Formula & Space group & Functional & Remark & Density [g/cm³] \\
\hline
Cr$_2$Mn$_3$Al & P4/mmm & DFT-r2SCAN & elastically unstable & 5.75 \\
Te$_2$Se & P-3m1 & r²SCAN+rVV10 & - & 6.53 \\
Ag$_2$P$_3$O$_9$ & P6$_3$/mcm & DFT-r2SCAN & - & 4.07 \\
Mn5SiP2 & Immm & DFT-r2SCAN & - & 5.57 \\
YGa$_6$ & P4/nbm & DFT-r2SCAN & - & 6.38 \\
Mg$_4$Rh$_2$CuAu & R-3m & DFT-r2SCAN & elastically unstable & 7.63 \\
Pt6AgAuB2 & P6/mmm & DFT-r2SCAN & elastically unstable & 17 \\
ZnGaVO$_4$ & C2/m & r²SCAN+U & - & 5.63 \\
UTeS & Pnma & DFT-r2SCAN & - & 8.81 \\
Rb3Sr2NpS6 & C2/m & r²SCAN+rVV10 & - & 4.07 \\
Sr$_2$PdAu$_3$Sn$_4$ & P-4m2 & DFT-r2SCAN & - & 9.06 \\
BaAs$_2$F$_8$ & C2/m & r²SCAN+rVV10 & - & 4.55 \\
HfNiSb & P-6m2 & DFT-r2SCAN & - & 10.9 \\
CrTiNbO$_6$ & P4$_2$nm & r²SCAN+U & - & 4.97 \\
Sr$_2$IrTaO$_6$ & C2/m & DFT-r2SCAN & - & 8.48 \\
La$_3$SnO$_2$ & I4/mmm & DFT-r2SCAN & elastically unstable & 6.61 \\